compound	symmetry	experiment	functional	remark	result
Cs₂NaLuCl₆	P3̄m1	-	G0W0@r2SCAN (with r2SCAN's spin-orbit coupling added)	-	computed E_g^dir (G0W0+SOC) 8.51 eV; computed G₀W₀+SOC gap difference E_g(direct) − E_g(fundamental) 0.07 eV
BaW3N6	P63/mcm	-	r2SCAN meta-GGA	-	heat of formation -0.43 eV/atom
RbBBrF₃	Pmn2₁	-	DD-r2SCANH with spin-orbit coupling	-	DD-r2SCANH minimum direct gap minus fundamental gap 0.00 eV
Zr3Co	Cmcm	-	DFT (PBE)	-	B_0 102 GPa
EuPdGe	P21/c	-	r2SCAN meta-GGA	-	largest local moment 6.77 μ_B; spontaneous magnetization 1.23 T; modulus of the electron spin polarization P(E_F) 50 %; lowest energy among non-FM spin configurations, referenced to FM 2 meV per magnetic atom
MgBeO2	Pna21	-	r2SCAN meta-GGA	-	heat of formation -2.88 eV/atom
LiFe₂F₆	C2	-	r2SCAN+U	-	heat of formation -2.72 eV/atom
NaAlSi₅	Cmc2₁	-	r2SCAN+D3	-	V/N 19.9 Å^3/atom
Ar₄K₂Te	P6̄m2	-	r2SCAN meta-GGA	-	V/N 38.2 Å^3/atom
HgAs₂	I4₁22	-	HSE06 hybrid DFT	-	computed band gap 0.00 eV
Mn₄Ni₃Sb₄	P4̄3m	-	DFT (PBE)	-	density 7.32 g/cm3; energy relative to competing phases 54 meV atom⁻¹; cohesive energy (E_coh) 3.79 eV/atom; density of states at the Fermi level 0.35 per eV per atom
bismuth thioiodide	P3m1	BiSI (paraelectric phase I, Pnma): density 6.6 g/cm³	r2SCAN+D4	-	density 6.14 g/cm3; energy relative to competing phases 41 meV atom⁻¹
Mg3TiCo4Ge4	Pm	-	r2SCAN meta-GGA	-	V/N 14.5 Å^3/atom
samarium(III) oxide	R3̄c	Sm2O3 (phase not stated): band gap 5.0 eV	HSE06 hybrid DFT	4f levels left out	computed band gap 5.41 eV
BaSn	Cmcm	-	DFT (PBE)	-	density 5.28 g/cm3; energy relative to competing phases -53 meV atom⁻¹; cohesive energy (E_coh) 3.24 eV/atom; density of states at the Fermi level 0.35 per eV per atom
FeBe₃	I4/mmm	-	r2SCAN meta-GGA	-	B_0 150 GPa
K₃BO₃	P1̄	-	DFT (PBE)	-	density 2.17 g/cm3; cohesive energy (E_coh) 4.50 eV/atom
Ti₂FeCoSb₂	I4̄2d	-	DFT (PBE)	-	density 7.25 g/cm3; energy relative to competing phases 6 meV atom⁻¹; cohesive energy (E_coh) 4.82 eV/atom; density of states at the Fermi level 0.69 per eV per atom
TlMnZrF7	Cmcm	-	r2SCAN+U	the magnetic order is undecided	magnetic moment per atom 0.00 μB per atom
Li11Mn2Cl15	Immm	-	r2SCAN+U+rVV10	-	heat of formation -1.94 eV/atom
copper dichloride	C2/c	CuCl2 (C2/m): formation enthalpy -220.1 kJ/mol (298 K)	r2SCAN+rVV10	-	heat of formation -0.77 eV/atom
sodium yttrium oxide	P6₃/mmc	-	DFT (PBE)	-	magnetic moment per atom 0.00 μB per atom
CoThV₂O₈	I4̄m2	-	r2SCAN+U	the magnetic order is undecided	magnetic moment per atom 0.25 μB per atom
K₄MgZnSn₂	C2/m	-	r2SCAN meta-GGA	-	heat of formation -0.25 eV/atom